Computed values

| Crystal | Case | Theory | Remark | log10 uptake rate on Ru(0001) minus log10 uptake rate on HfO$_2$ at 150 °C | log10 uptake rate on Ru(0001) minus log10 uptake rate on HfO$_2$ at 250 °C | log10 uptake rate on Ru(0001) minus log10 uptake rate on HfO$_2$ at 350 °C |
|---|---|---|---|---|---|---|
| bare Ru(0001) versus amorphous HfO2 with 6.7 OH per nm² | initial uptake of HfI4 after the inhibitor 3-hexyne (100 Pa; a layer with a one-molecule gap in each cell wherever it stays), precursor at 10 Pa | transition-state theory on r²SCAN+rVV10 (no better than guessing on published processes) | this method missed its lab check on sticking probabilities; first steps on ideal surfaces, not a film's selectivity; one patch of a glass that a learned potential made; this approach missed its lab check on selectivity; uptake on HfO2 may be too high; uptake on Ru(0001) is rough | -3.5 | -3.7 | -3.8 |